the reaction cyclo[C(CHC)CHCCHCHCH]* + O* → cyclo[C(CHC)CCCHCHCH]* + OH* on Ru(0001) by optB88-vdW//rev-vdW-DF2 (remark: not checked against measurements) → reaction energy for separately adsorbed reactants and products 0.81 eV